Simulation summary

MEAM (force field) gives the (11-20) surface of MgAl2 (space group P-3m1) (5.9 Å film) a γ_surf of 0.76 J m⁻².

EAM (force field) predicts that fcc gold (001) (6.1 Å slab) has a γ_surf of 1.24 J m⁻². Experimentally, Au (Fm-3m) has a mean surface energy of 1.4 J/m² (solid-vapor).

MACE-MPA-0 (machine-learned potential) predicts that the (11-20) surface of NiAgAl2 (space group R-3m) (7.0 Å film) has a γ_surf of 1.09 J m⁻².

optB88-vdW predicts that Sr3P4 (010) (space group Fdd2) (8.6 Å slab) (remark: doubtful: it includes the strain energy of another functional's geometry) has a γ_surf of 0.72 J m⁻².

r2SCAN+rVV10 predicts that ordered Hg0.75Zn0.25Se0.5Te0.5 (010) (space group Cm) (6.6 Å slab) (remark: doubtful: it includes the strain energy of another functional's geometry) has a γ_surf of 0.31 J m⁻².

PBE predicts that β-tin-type indium monoantimonide (100) (11.9 Å slab) has a γ_surf of 0.30 J m⁻².

r2SCAN+D3(BJ) predicts that caesium hexafluoroantimonate (11-20) (space group R-3) (3.8 Å slab) (remark: doubtful: it includes the strain energy of another functional's geometry) has a γ_surf of 0.17 J m⁻².

PBEsol predicts that BaSr2O3 (10-10) (space group P-3m1) (9.6 Å slab) has a γ_surf of 1.32 J m⁻².